Computed values

| formula | space group | system | method | Zr Bader charge q (ground state) [e] | change in Zr Bader charge relative to the perfect crystal [e] |
|---|---|---|---|---|---|
| monoclinic ZrO$_2$ | P2$_1$/c | Al$_{\mathrm{Zr}}$-C$_{\mathrm{O}}$ complex, charge +1, on the O site with 3 Zr at 2.05 to 2.16 Å, atom: Zr with 6 O at 2.05 to 2.31 Å and 1 C at 2.39 Å, 2.2 Å from the defect | DFT-r2SCAN | 2.51 | -0.15 |
| zircon (ZrSiO$_4$) | - | F$_{\mathrm{O}}$-V$_{\mathrm{O}}$ complex, charge -1, atom: Zr with 6 O at 2.12 to 2.30 Å and 1 F at 2.28 Å, 2.3 Å from the defect | DFT-r2SCAN | 2.52 | -0.23 |